Simulation summary

Q: What does PET-OMAD-S (machine-learned potential) give for RhAl3 [P-6m2]?
A: The average volume per atom is 15 Å³ per atom.

Task: estimate the r2SCAN meta-GGA result for NbRh3 [Pm-3m] (on the lattice of HfRh3).
Answer: dimensionless electron–phonon coupling λ_el-ph 0.285 and electron mean free path at 300 K 11.26 nm

Q: What does r2SCAN meta-GGA give for LaAl2Ge2 [P-3m1, no. 164] (under uniaxial strain of +1% in the [0001] direction)?
A: The density of states within about 0.2 eV of the Fermi energy is 0.351 states/eV per atom, the directionally averaged bare plasma frequency is 4.361 eV, the ħω_p,ab is 5.154 eV, the ω_p ∥ c is 1.987 eV, the ρ_0λ averaged over transport directions is 18.32 10⁻¹⁶ Ω m² and the ρλ perpendicular to the c-axis is 13.41 10⁻¹⁶ Ω m².

Q: What does PBE+D3(BJ) give for CrB-type CaSi [Cmcm]?
A: The density of states within about 0.2 eV of the Fermi energy is 0.447 states/eV per atom and the average v_F is 3.774 10⁵ m/s.

Task: estimate the optB88-vdW result for Na2O [Fm-3m, no. 225] (under uniaxial strain of -1% in the [001] direction).
Answer: energy difference ΔE with respect to the unstrained lattice 0.499 meV/atom and axial stress under uniaxial loading (tensile positive) -1.028 GPa

Q: What does HSE06 hybrid DFT give for ordered Al0.75Ga0.25P [P-43m, no. 215] (remark: doubtful: it includes the strain energy of another functional's geometry)?
A: The energy relative to the composition-weighted average of AlP and GaP in their F-43m forms is 1.783 meV/atom.

Task: estimate the DFT-LDA result for L12 TiPd3.
Answer: softest optical mode frequency at q = 0 (negative if unstable) 146.6 cm⁻¹

Task: estimate the HSE06 hybrid DFT result for ordered Al0.75Ga0.25As [P-43m, no. 215].
Answer: theoretical E_gap 1.9 eV
As measured, Al0.75Ga0.25As (alloy, F-43m) has a band gap of 2.0 eV (300 K, indirect, Schottky barrier photoresponse).